Simulation summary

Q: What does PET-MAD-S 1.6 (machine-learned potential) give for Ca$_4$As$_2$BrI in No. 166?
A: The cell volume per atom is 29.7 Å³ per atom.

Q: What does r²SCAN give for Pt$_2$AgNiSi$_4$ in No. 6?
A: The cell volume per atom is 14.8 Å³ per atom.

Task: estimate the r²SCAN result for Ti$_5$Fe$_4$Ir in No. 123 (remark: doubtful).
Answer: formation energy from the elements -0.40 eV per atom

Q: What does rev-vdW-DF2 give for In$_7$GaSe$_4$S$_4$ in No. 156 (-1.5% uniaxial strain parallel to [0001])?
A: The harmonic average of the effective mass of holes over crystal directions is 0.151 m_0, the energy difference ΔE with respect to the unstrained lattice is 0.726 meV atom⁻¹ and the stress along the uniaxial loading direction (positive for tension) is -0.530 GPa.

Task: estimate the r²SCAN result for BaCaMg$_4$Sb$_4$ in No. 65.
Answer: cell volume per atom 29.6 Å³ per atom

Task: estimate the SevenNet-l3i5 (machine-learned potential) result for ScMnGe in Pnma (remark: not the ground state).
Answer: formation energy from the elements -0.57 eV per atom

Q: What does HSE give for TiSn$_2$PtS$_8$ in No. 8 (lattice parameters set to TiSn$_2$PtSe$_8$ values)?
A: The calculated E$_g$ is 0.54 eV.

Q: What does r²SCAN give for SrFeBi$_2$O$_6$ in No. 146 (+1% uniaxial strain parallel to [0001])?
A: The cell volume per atom is 14.7 Å³ per atom.

Task: estimate the PET-MAD-S 1.6 (machine-learned potential) result for CaYPd$_2$Sn$_2$ in No. 164.
Answer: single-crystal elastic constant C44 31.27 GPa, Poisson's ratio ν$_H$ in the Hill approximation 0.259, longitudinal wave speed c$_L$ in a polycrystal 3.864 km s⁻¹, aggregate shear-wave velocity V$_S$ 2.203 km s⁻¹ and elastic Debye temperature θ$_D$ 257.9 K

Q: What does LDA give for TaNbNiAl$_5$ in No. 25?
A: The calculated E$_g$ is 0.00 eV.

Task: estimate the MACE-MPA-0 (machine-learned potential) result for MgGeS$_3$ in No. 62.
Answer: B$_0$ 55 GPa

Task: estimate the MN15 result for Sn$_6$H$_{18}$F$_2$N$_2$Pd in No. 12 (at p = 1.5 GPa).
Answer: calculated E$_g$ 5.10 eV

Task: estimate the GGA-PBEsol result for β-dichromium nitride.
Answer: formation energy from the elements -0.54 eV per atom
Measurements on it find a formation enthalpy of -27.3 kcal/mol, or -0.395 eV/atom (298 K).

Task: estimate the r2SCAN+D3(BJ) result for Ca$_6$SbP$_5$ in No. 157.
Answer: calculated E$_g$ 0.43 eV

Q: What does MACE-MPA-0+D3(BJ) (machine-learned potential) give for ordered Cd$_{0.25}$Hg$_{0.75}$S in No. 215 (biaxially strained by +3% in the (110) plane)?
A: The cell volume per atom is 26.6 Å³ per atom.

Task: estimate the HSE06+D3 result for In7GaTe3Se5 in P3m1.
Answer: cell volume per atom 31.9 Å³ per atom